Simulation summary

According to v2-sregTM, Zr6InBi in Pm-3 has a density of states within about 0.2 eV of the Fermi level of 1.360 states/eV per atom.

According to SOGGA11, Sc₄Pd₃ in R3̄m, #166 has a density of states within about 0.2 eV of the Fermi level of 0.772 states/eV per atom.

At the vdW-DF2 level, CdSn₂Se₃ in I4/mmm, #139 shows a density of states within about 0.2 eV of the Fermi level of 0.084 states/eV per atom.

At the r²SCAN+rVV10 level, Fe (iron) in R3̄m, #166 shows a density of states within about 0.2 eV of the Fermi level of 1.268 states/eV per atom and a mean Fermi velocity of 3.136 10⁵ m/s.

At the r2SCAN level, AuSi₄ in Ccce, #68 (remark: doubtful: the k-mesh, or the interpolation on it, may be too coarse) shows a density of states within about 0.2 eV of the Fermi level of 0.376 states/eV per atom.

According to SG4, Ba₂CuPd₃Zn₄ in C222, #21 (uniaxially strained by +2% along [100]) has a density of states within about 0.2 eV of the Fermi level of 0.447 states/eV per atom.

At the rMS-RPBEl level, Ru₃Ni in Cmmm, #65 (lattice fixed to that of Fe₃Ni) shows a density of states within about 0.2 eV of the Fermi level of 1.426 states/eV per atom and a mean Fermi velocity of 3.001 10⁵ m/s.

According to rev-vdW-DF2, Nb2ZrSeTe5 in P3m1 has a density of states within about 0.2 eV of the Fermi level of 0.681 states/eV per atom.